First-principles data

At the DFT (PBEsol) level, cubic CsMnF3 (Pm-3m) shows a length of lattice vector a of 4.288 Å, a density of 5.156 g/cc and a nearest-neighbor distance averaged over all atoms of 2.322 Å. Measurements on it find a = 4.328 Å (3C perovskite, X-ray diffraction).

At the DFT (r2SCAN) level, tetragonal NiCo2Si6 (I4/mmm) shows a density of states N(E) averaged over approximately E_F ± 0.2 eV of 0.235 states/eV per atom.

At the DFT (PBE) level, In3B3P5As (P3m1) (-1% uniaxial strain along [0001]) shows a ⟨ε_⊥⟩ of 0.249 %.

At the DFT-LDA level, a sheet of Mo2SeTe3 shows a calculated E_g of 0.00 eV.

At the DFT (r2SCAN) level, hexagonal MoW4N5 (P-6m2) (+1% uniaxial strain along [0001]) shows a ⟨ε_⊥⟩ of -0.269 %.

At the PBE+D3(BJ) level, Al2TeSe (R3m) (on the lattice of Ga2TeSe) shows a wavenumber of the lowest-lying optical phonon at the Brillouin zone centre (negative if imaginary) of 55.79 1/cm.

At the DFT (PBEsol) level, rhombohedral Ga2NSb (R3m) shows a density of states N(E) averaged over approximately E_F ± 0.2 eV of 0.399 states/eV per atom and a Fermi velocity averaged over the Fermi surface of 5.978 10⁵ m/s.

According to hybrid DFT (HSE06), corundum-type diindium trioxide has a calculated E_g of 2.71 eV. Experimentally, In2O3 (R-3c) has an optical gap of 3.7 eV (corundum (α)).